We ran r2SCAN on BaAu5 (space group P6/mmm, no. 191) and found that its density is 13.96 g/cm³, its energy above competing phases is -53 meV/atom, its cohesive energy is 3.68 eV/atom and its states at Fermi level is 0.48 per eV per atom.

When La2S3 (Pnma) is measured, the density is 5 g/cm³ (orthorhombic). When La2S3 (phase not stated) is measured, the cohesive energy is 683.6 kcal/mol. When La2S3 (lanthanum sesquisulfide) (space group Pnma, no. 62) is calculated with r2SCAN, the density is 4.91 g/cm³, the energy above competing phases is -63 meV/atom and the cohesive energy is 5.86 eV/atom.

In the lab, Rh3Pb2S2 (R-3m) shows a density of 9.74 g/cm³ (rhodplumsite, calculated from cell, X-ray). We ran r2SCAN on shandite-type Rh3Pb2S2 and found that its density is 9.76 g/cm³ and its states at Fermi level is 0.49 per eV per atom.

When inverse spinel Cd2SnO4 (space group Imma) is calculated with r2SCAN, the density is 6.91 g/cm³, the energy above competing phases is 28 meV/atom and the cohesive energy is 3.92 eV/atom.

We ran r2SCAN+D4 on (SOCl2)2(Cl2) (space group P-1, no. 2) and found that its density is 2.04 g/cm³ and its energy above competing phases is 10 meV/atom.

When Ti3N4 (titanium(IV) nitride) (space group I4/mmm, no. 139) is calculated with r2SCAN, the density is 4.60 g/cm³ and the states at Fermi level is 0.205 per eV per atom.

When ZnCr2Se2S2 (space group F-43m, no. 216) is calculated with r2SCAN, the density is 4.82 g/cm³, the energy above competing phases is 11 meV/atom and the cohesive energy is 3.73 eV/atom.

We ran r2SCAN on MgNiGa2 (space group Cmcm) and found that its density is 6.06 g/cm³, its energy above competing phases is -2 meV/atom, its cohesive energy is 3.35 eV/atom and its states at Fermi level is 0.33 per eV per atom.

When NaCoCrF6 (space group R3, no. 146) is calculated with r2SCAN+U, the density is 3.64 g/cm³.

We ran r2SCAN+U on Cs4Rb3Ni2F11 (space group I4mm) and found that its density is 4.65 g/cm³ and its energy above competing phases is 4 meV/atom.

When CsCrBr3 (space group P63/mmc) is calculated with r2SCAN+rVV10, the density is 4.68 g/cm³, the energy above competing phases is -12 meV/atom, the cohesive energy is 3.27 eV/atom and the states at Fermi level is 0.11 per eV per atom.

Experiment gives NaOH (Cmcm) a density of 2.03 g/cm³. When alpha-NaOH (space group Cmcm) is calculated with rev-vdW-DF2, the density is 2.05 g/cm³ and the energy above competing phases is 9 meV/atom.

We ran r2SCAN+U on BaMn(CO3)2 (barium manganese carbonate) (space group R-3, no. 148) and found that its density is 3.99 g/cm³ and its energy above competing phases is 15 meV/atom.

When Sr2YUO6 (space group P2_1/c, no. 14) is calculated with r2SCAN+U, the density is 6.47 g/cm³ and the energy above competing phases is -29 meV/atom.

Experimentally, Na0.5Bi0.5TiO3 (alloy, rhombohedral perovskite, R3c) has a density of 6.01 g/cm³ (ceramic, X-ray density, powder XRD Rietveld). When NaBiTi2O6 (space group R-3) is calculated with r2SCAN+rVV10, the density is 5.33 g/cm³, the energy above competing phases is 54 meV/atom and the cohesive energy is 5.72 eV/atom.

We ran r2SCAN on TiNiH (space group P4/mmm, no. 123) and found that its density is 6.23 g/cm³, its energy above competing phases is 129 meV/atom, its cohesive energy is 4.26 eV/atom and its states at Fermi level is 0.46 per eV per atom.